DFT results

formula; space group; case; functional; remark; result
CuZrGe; P4/nmm; -; DFT-PBEsol; -; "density of states N(E) averaged over approximately E_F ± 0.2 eV 0.397 states/eV per atom; G_H 84.05 GPa; Hill-averaged Young's modulus 212.2 GPa; single-crystal elastic constant C11 241.0 GPa; single-crystal elastic constant C12 97.48 GPa; single-crystal elastic constant C13 103.8 GPa"
orthorhombic SnCaO3; -; P incorporated on the O sublattice (next to 2 Ca and 2 Sn), site fraction 1/24; r2SCAN+D3(BJ); -; energy of substitution 7.1 eV
Ti6CuAl5; Cmmm; neutral Ti vacancy (next to 6 Al, 2 Cu and 4 Ti), 36-atom cell; TM; -; density of states N(E) averaged over approximately E_F ± 0.4 eV 0.925 states/eV per atom
Mg2Si2PAs3; P1; -; DFT-HSE06; -; computed bandgap energy 1.9 eV
ZnHgCdSe3; P3m1; neutral Se antisite on the Hg site (site 1 of 2), supercell of 36 atoms; MS-B86bl; -; "computed largest energy gap near the Fermi level 0.618 eV; computed electronic gap between occupied and empty levels 0.618 eV"
Cd2MgSSe2; Imm2; -; DFT-HSE06; -; average electron effective mass 0.17 m₀
NiPdPtMo; P4mm; neutral Mo monovacancy, 32-atom supercell, elemental reference states; DFT-HSE06; doubtful: it includes the strain energy of another functional's geometry; ΔE_f 2.6 eV
orthorhombic perovskite NbKO3; -; Si incorporated on the O sublattice (6-fold site), site fraction 1/18; r2SCAN+rVV10; doubtful: differences from other cells or methods may come from unequal k-meshes, smearings or other settings; largest atomic spin magnetic moment 0.699 Bohr magnetons
(11-20) Nb3ZrCN3 surface; P3m1; 4.6 Å thick; DFT-PBEsol; -; density of states N(E) averaged over approximately E_F ± 0.2 eV 0.682 states/eV per atom
V2NbTaN4; P-6m2; Ru incorporated on the Ta sublattice, site fraction 1/4; PBEsol+DMFT; -; "maximum long-time d-shell magnetic moment in the paramagnetic phase 0.772 Bohr magnetons; largest instantaneous d-shell magnetic moment 1.711 Bohr magnetons"
W2C3; Imm2; -; N12; -; density of states N(E) averaged over approximately E_F ± 0.4 eV 0.361 states/eV per atom
(10-10) VHf6As2 surface; P-62m; 12.7 Å thick; HISS; doubtful: it includes the strain energy of another functional's geometry; surface formation energy 1.4 J/m2